Calculated properties

1. InAg [P63/mmc]: HSE03 lowest zone-centre optic mode frequency (negative when imaginary) 83.31 cm-1
2. MgZn3S4 [Amm2]: PBEsol lowest zone-centre optic mode frequency (negative when imaginary) 31.59 cm-1, average κL at 300 K 9.376 W m⁻¹ K⁻¹, κl,avg (300 K, no isotope scattering) 9.668 W m⁻¹ K⁻¹
3. Ba3PtAu2Sb3 [R32], cell parameters taken from Ba3PtAu2As3: HSE06 lowest zone-centre optic mode frequency (negative when imaginary) 34.08 cm-1
4. CuAu-ordered CuInS2 [P-4m2]: LDA lowest zone-centre optic mode frequency (negative when imaginary) 67.10 cm-1
5. hexagonal Al4SiC4, biaxial ε∥ = -1.5%, (0001) plane: PBEsol lowest zone-centre optic mode frequency (negative when imaginary) 80.05 cm-1
6. Ca2ZnNi2 [Immm], (100)-plane biaxial strain: +1.6%, cell clamped out of plane: PBEsol lowest zone-centre optic mode frequency (negative when imaginary) 107.7 cm-1
7. B3AlP3As [Amm2]: PBEsol lowest zone-centre optic mode frequency (negative when imaginary) 52.95 cm-1
8. ScGa2AlN4 [Cmmm]: r²SCAN lowest zone-centre optic mode frequency (negative when imaginary) 122.0 cm-1
9. Cu6MgAl [Fm-3m], cell parameters taken from Pt6MgAl: EAM (force field) lowest zone-centre optic mode frequency (negative when imaginary) 45.44 cm-1
10. SrLa2Se4 [Fd-3m]: PBEsol lowest zone-centre optic mode frequency (negative when imaginary) 30.88 cm-1, average high-frequency dielectric constant 5.455, n∞ (orientational average) 2.336, birefringence (ne − no) 0.000
11. KRbLaYTe4 [P2/m], biaxial ε∥ = -1.6%, (001) plane: SOGGA lowest zone-centre optic mode frequency (negative when imaginary) 43.69 cm-1
12. open-framework Si (Si24) [Cmcm], under +2.25% shear between [010] and [001]: PBEsol lowest zone-centre optic mode frequency (negative when imaginary) 54.76 cm-1
13. tetragonal Fe2B, under 16 GPa: HSE03 lowest zone-centre optic mode frequency (negative when imaginary) -170.3 cm-1
14. Ta3Cu2 [I4/mmm]: EAM (force field) lowest zone-centre optic mode frequency (negative when imaginary) 86.58 cm-1
15. TaIrPtNi [I-4m2]: MACE-MPA-0 (machine-learned potential) lowest zone-centre optic mode frequency (negative when imaginary) 106.6 cm-1
16. In7P2As3Sb2 [R3m], -1.5% uniaxial strain along [1-100]: PET-OMat-S (machine-learned potential) lowest zone-centre optic mode frequency (negative when imaginary) 21.51 cm-1
17. LiAuH2 [R-3m]: LDA lowest zone-centre optic mode frequency (negative when imaginary) 242.7 cm-1
18. AgPt7Ge2 [Cm]: r²SCAN lowest zone-centre optic mode frequency (negative when imaginary) 41.25 cm-1
19. WMoPt2 [P4/mmm]: PET-OMAD-S (machine-learned potential) lowest zone-centre optic mode frequency (negative when imaginary) 84.48 cm-1
20. ZnPbHg2SeTe3 [Pmm2]: r²SCAN lowest zone-centre optic mode frequency (negative when imaginary) -36.88 cm-1
21. Ag2CdGeS2Se2 [Fmm2]: PET-OMAD-S (machine-learned potential) lowest zone-centre optic mode frequency (negative when imaginary) 30.25 cm-1, average κL at 300 K 0.619 W m⁻¹ K⁻¹, κl,avg (300 K, no isotope scattering) 0.622 W m⁻¹ K⁻¹
22. VInAsF6 [P3]: r²SCAN lowest zone-centre optic mode frequency (negative when imaginary) 77.95 cm-1
23. moganite (SiO2) [C2/c]: r²SCAN lowest zone-centre optic mode frequency (negative when imaginary) 62.75 cm-1, average high-frequency dielectric constant 2.374, n∞ (orientational average) 1.541 [observed: SiO2 (amorphous): electronic permittivity 2.15 (high-frequency dielectric constant); SiO2 (amorphous, fused quartz): refractive index 1.46 (visible)]
24. K2CoF2Br2 [C2/m]: PBEsol lowest zone-centre optic mode frequency (negative when imaginary) 67.23 cm-1
25. VGaF6 [R-3], biaxial ε∥ = +1.5%, (0001) plane: PBEsol lowest zone-centre optic mode frequency (negative when imaginary) 108.3 cm-1
26. Sr2GeO4 [P21/m]: PBEsol lowest zone-centre optic mode frequency (negative when imaginary) -39.80 cm-1, average high-frequency dielectric constant 3.333, n∞ (orientational average) 1.826
27. HfIr [P4/mmm]: vdW-DF3-opt1 lowest zone-centre optic mode frequency (negative when imaginary) 125.0 cm-1
28. Fr2CsCuF6 [Fm-3m]: r²SCAN lowest zone-centre optic mode frequency (negative when imaginary) 35.99 cm-1
29. VMo2 [I4/mmm]: r²SCAN lowest zone-centre optic mode frequency (negative when imaginary) 204.1 cm-1
30. NiVF6 [R-3], on the lattice of NiWF6: PBEsol lowest zone-centre optic mode frequency (negative when imaginary) 88.18 cm-1
31. CaYSe2 [P4/mmm]: LDA lowest zone-centre optic mode frequency (negative when imaginary) 86.35 cm-1
32. Bi2In2STe5 [R3m]: r²SCAN+rVV10 lowest zone-centre optic mode frequency (negative when imaginary) 14.88 cm-1